DFT results

We ran r²SCAN+rVV10 on Ba4Cd4FHNd4 (I-4, no. 82) (remark: 4f moments left out; the magnetic order is undecided) and found that its net magnetic moment μ is 0.08 μB/atom.
We ran HSE06 on Sr4CaO5 (P63/mmc) and found that its calculated bandgap is 4.70 eV.
We ran r²SCAN, with faces that PET-OMat relaxed and DFT didn't on B4ReU (Cmmm, no. 65) and found that its formation energy of a 5 nm nanoparticle (slabs relaxed with an MLIP only) is -0.382 eV/atom.
When GeO6Si2 (Pnma, no. 62) is calculated with r²SCAN+rVV10, the D_calc is 4.94 g/cc, the signed distance to the hull of all other phases (positive above) is 115 meV/atom and the cohesive energy is 5.95 eV/atom.
We ran r2SCAN on ZnS2 (Pa-3) and found that its net magnetic moment μ is 0.00 μB/atom.
We ran r²SCAN+rVV10 on BC3Cu4N2 (P3m1, no. 156) and found that its net magnetic moment μ is 0.00 μB/atom.
When B6Fe23 (Cmmm, no. 65) is calculated with r2SCAN, the D_calc is 7.54 g/cc, the signed distance to the hull of all other phases (positive above) is 34 meV/atom, the cohesive energy is 5.10 eV/atom and the N(E_F) is 0.59 per eV per atom. In the lab, B6Fe23 (Fm-3m) shows a density of 7.38 g/cm³ (theoretical density).
We ran r²SCAN+rVV10 on InKTe2 (R-3m, no. 166) and found that its formation energy is -0.77 eV/atom.